First-principles data

RPBE on r2SCAN geometries predicts that Ge migration by the vacancy mechanism in RhAl [Pm-3m] (on Rh's site, paired with a vacancy of Rh) (remark: not checked against measurements) has a binding energy of the solute–vacancy pair (positive values mean binding) of 0.10 eV.
PBEsol on r2SCAN geometries predicts that chromium diffusion by exchange with a vacancy in TaB2 [P6/mmm, hexagonal] (on Ta's site, paired with a vacancy of Ta) (remark: not checked against measurements) has a binding energy of the solute–vacancy pair (positive values mean binding) of -0.02 eV.
r2SCAN meta-GGA predicts that Pd migration by the vacancy mechanism in HfC [Fm-3m] (on Hf's site, paired with a vacancy of Hf) (remark: not checked against measurements) has a binding energy of the solute–vacancy pair (positive values mean binding) of 1.98 eV.
r2SCAN meta-GGA predicts that iron diffusion by exchange with a vacancy in TaN [P-62m, hexagonal] (on Ta's site, paired with a vacancy of Ta) (remark: not checked against measurements; may not be converged with the cell's size) has a binding energy of the solute–vacancy pair (positive values mean binding) of -0.29 eV.